Computed values

When YZrAs<sub>2</sub> (#12) is calculated with r2SCAN+SOC, the electronic density of states near the Fermi level (within about 0.4 eV) is 0.396 states/eV per atom.